DFT results

Br8Ga3Rb (space group C2/m) | r²SCAN+rVV10 shifted to the HSE06 gap | n(0) 1.84 | ion-clamped dielectric constant 3.38 | n at 589 nm 1.89 | optical anisotropy Δn in the long-wavelength limit 0.052 | birefringence at a wavelength of 589 nm 0.061 | Abbe number Vd 22
Al4Gd3O12Y (space group Pm) | r²SCAN shifted to the HSE06 gap | n(0) 1.90 | ion-clamped dielectric constant 3.62 | n at 589 nm 1.92 | optical anisotropy Δn in the long-wavelength limit 0.023 | birefringence at a wavelength of 589 nm 0.024 | Abbe number Vd 67
K3O6RhTl2 (space group C2/m) | r²SCAN shifted to the HSE06 gap | n(0) 2.37 | ion-clamped dielectric constant 5.63 | n at 589 nm 2.71 | optical anisotropy Δn in the long-wavelength limit 0.478 | birefringence at a wavelength of 589 nm 0.825 | energy at which direct absorption first reaches 1 per micrometre 2.26 eV
scheelite-type strontium molybdate(VI) (space group I41/a) | r²SCAN shifted to the HSE06 gap | n(0) 1.98 | ion-clamped dielectric constant 3.91 | n at 589 nm 2.02 | optical anisotropy Δn in the long-wavelength limit 0.044 | birefringence at a wavelength of 589 nm 0.047 | Abbe number Vd 31; vs experiment: refractive index 1.94 (scheelite, single crystal)
CaHf2O6Sr (space group Imm2) | r²SCAN shifted to the HSE06 gap | n(0) 1.96 | ion-clamped dielectric constant 3.82 | n at 589 nm 1.99 | optical anisotropy Δn in the long-wavelength limit 0.015 | birefringence at a wavelength of 589 nm 0.015 | Abbe number Vd 44
K3S8Tm3U (space group R-3m) | r²SCAN+rVV10 shifted to the HSE06 gap | n(0) 2.06 | ion-clamped dielectric constant 4.24 | n at 589 nm 2.13 | optical anisotropy Δn in the long-wavelength limit 0.138 | birefringence at a wavelength of 589 nm 0.173 | Abbe number Vd 19
Cs2NpO6Rb3 (space group C2/m) | r²SCAN shifted to the HSE06 gap with spin–orbit coupling | n(0) 1.80 | ion-clamped dielectric constant 3.24 | n at 589 nm 1.85 | optical anisotropy Δn in the long-wavelength limit 0.008 | birefringence at a wavelength of 589 nm 0.009 | Abbe number Vd 23
RaSb2Th (space group R-3m) | r²SCAN+rVV10 shifted to the HSE06 gap | n(0) 3.70 | ion-clamped dielectric constant 13.7 | n at 589 nm 3.35 | optical anisotropy Δn in the long-wavelength limit 0.203 | birefringence at a wavelength of 589 nm 0.315 | energy at which direct absorption first reaches 1 per micrometre 0.86 eV
CaO7Rb2Ta2 (space group I4/mmm) | r²SCAN shifted to the HSE06 gap | n(0) 1.94 | ion-clamped dielectric constant 3.76 | n at 589 nm 1.98 | optical anisotropy Δn in the long-wavelength limit 0.055 | birefringence at a wavelength of 589 nm 0.056 | Abbe number Vd 33
F4LiV (space group P21/c) | r²SCAN+U shifted to the HSE06 gap | n(0) 1.54 | ion-clamped dielectric constant 2.36 | n at 589 nm 1.55 | optical anisotropy Δn in the long-wavelength limit 0.053 | birefringence at a wavelength of 589 nm 0.049 | Abbe number Vd 39
AcN5Pa2Zn (space group I4/mcm) | r²SCAN shifted to the HSE06 gap | n(0) 3.04 | ion-clamped dielectric constant 9.24 | n at 589 nm 3.47 | optical anisotropy Δn in the long-wavelength limit 0.200 | birefringence at a wavelength of 589 nm 0.279 | energy at which direct absorption first reaches 1 per micrometre 1.89 eV
Bi2N2Se3 (space group P-1) | r²SCAN+rVV10 shifted to the HSE06 gap | n(0) 3.34 | ion-clamped dielectric constant 11.2 | n at 589 nm 5.02 | optical anisotropy Δn in the long-wavelength limit 1.322 | birefringence at a wavelength of 589 nm 3.366 | energy at which direct absorption first reaches 1 per micrometre 1.58 eV